{"formula": "wurtzite BeTe", "sg": "No. 186", "case": "carriers: holes", "xc": "a thermal average over PBEsol's bands (fitted to HSE06's, with spin-orbit coupling)", "HSE06 hole conductivity mass m*_cond [m₀]": 0.388}